Computed values

According to r²SCAN, BaAuSn (space group Pnma, no. 62) (remark: doubtful: it includes the strain energy of another functional's geometry) has a formation enthalpy of -0.73 eV per atom. At the HSE12s level, Ca2LiZn3Al4 (space group P-4m2, no. 115) (remark: doubtful) shows a density of states N(E) averaged over approximately EF ± 0.2 eV of 0.334 states/eV per atom. According to r²SCAN, VMo5 (space group Cmmm, no. 65) has a Debye temperature derived from elastic moduli of 469.8 K. At the GGA-PBEsol level, MnCoAl (space group I4mm, no. 107) shows a formation enthalpy of -0.22 eV per atom. At the GGA-PBEsol level, cubic CaVO3 (space group Pm-3m, no. 221) shows a formation enthalpy of -2.77 eV per atom. According to GGA-PBEsol, VFeCoGe (space group P4mm, no. 99) has a formation enthalpy of -0.20 eV per atom. At the r²SCAN level, Ga4P3N (space group Pm-3m, no. 221) shows a formation enthalpy of 0.20 eV per atom. At the r²SCAN level, Sr3SiS (space group Pm-3m, no. 221) shows a formation enthalpy of -0.93 eV per atom. At the TASK level, Ba2CdZnO2S2 (space group P3m1) (remark: doubtful) shows an orientationally averaged effective hole mass (harmonic average) of 2.453 m_0. According to PBEsol+SOC, Rb2MnBr4 (space group I4/mmm, no. 139) (remark: not the ground state) has a magnetic moment per atom of 0.71 μ_B/atom. According to r2SCAN+SOC, Hf4ZrN4 (space group I4/m, no. 87) has a density of states N(E) averaged over approximately EF ± 0.2 eV of 0.403 states/eV per atom. According to MACE-MPA-0 (machine-learned potential), ZrTiSn2Se2 (space group P4mm, no. 99) (at 2 GPa) has a V/N of 21.2 Å³/atom. At the r²SCAN level, Hg2PbBi5 (space group Cm) shows a density of states N(E) averaged over approximately EF ± 0.2 eV of 0.465 states/eV per atom. At the OFR2 level, Sr2TcO4 (space group I4/mmm, no. 139) (remark: doubtful: it includes the strain energy of another functional's geometry) shows a formation enthalpy of -2.43 eV per atom. At the LDA level, OsF2I2 (space group Cmmm, no. 65) (remark: doubtful: it includes the strain energy of another functional's geometry) shows a formation enthalpy of -1.09 eV per atom. At the PET-OMat-S (machine-learned potential) level, NbMoSi2C4 (space group P3m1, no. 156) (P3m1 configuration, 20% heteroatomic pairs) shows a V/N of 12.0 Å³/atom. At the r2SCAN+D3(BJ)-ATM level, C6H18BGaO (space group P21/c, no. 14) (at 0.5 GPa) shows an electron effective mass m* of 0.88 m_0. At the HSE06+D3 level, selenium dioxide (SeO2) (space group P212121, no. 19) (at 3 GPa) shows an electron effective mass m* of 0.76 m_0. According to HSE, YTeF (space group P63/mmc, no. 194) has a density ρ of 5.325 g/cc, a ⟨dNN⟩ of 2.708 Å, a unit cell dimension a of 4.157 Å, a c of 19.63 Å and a Te-site bond length averaged over the 4 nearest neighbours of 3.032 Å. At the B1WC level, CB4Cl6O (space group R3m, no. 160) (at 1 GPa) shows a calculated lowest direct bandgap of 5.358 eV. At the vdW-DF2 level, Sn3HfO8 (space group C222, no. 21) shows an electron effective mass m* of 0.26 m_0. At the HSE06+D3 level, Bi4As2S3 (space group P-3m1, no. 164) shows a calculated energy band gap of 0.92 eV. At the HSE level, Pb2AlTaO6 (space group Fm-3m, no. 225) (remark: doubtful: two programs disagree under PBEsol) shows a n(193 nm) of 3.112. According to GGA-PBEsol, BaCa5O6 (space group C2/m) has a V/N of 14.8 Å³/atom. According to PET-OMat-S (machine-learned potential), Mn2Fe5Pt (space group P4mm, no. 99) (remark: without LO-TO splitting) has a highest-frequency Γ mode without LO–TO splitting of 274 1/cm. According to r²SCAN, MnIr2Al3 (space group P4/mmm, no. 123) (remark: doubtful) has a lowest zone-center optical phonon frequency (negative if imaginary) of 92.55 1/cm. At the r²SCAN level, Fe2Pd5Ni2Si (space group P4/mmm, no. 123) (remark: doubtful: it includes the strain energy of another functional's geometry) shows a formation enthalpy of -0.08 eV per atom. According to PET-OMat-S (machine-learned potential), YSc3Pd8Cu4 (space group Immm) (-1.5% uniaxial strain along [001]) has an E_strained − E_unstrained of 1.529 meV per atom and a uniaxial stress σ (positive in tension) of -2.095 GPa. At the mBJ level, Rb2PdH6 (space group Fm-3m) (+1% biaxial strain in the (001) plane, other dimensions held) shows a calculated energy band gap of 5.05 eV. According to GGA-PBEsol, vanadium ditelluride (VTe2) (space group Pnnm, no. 58) (remark: not the ground state) has a calculated energy band gap of 0.00 eV. According to rev-vdW-DF2, YSc2Pd3 (space group P4/mmm, no. 123) (at 2.5 GPa) has a density of states N(E) averaged over approximately EF ± 0.2 eV of 0.684 states/eV per atom. At the HSEsol level, Ni12AlAs3 (space group P4/mmm) shows a V/N of 10.7 Å³/atom.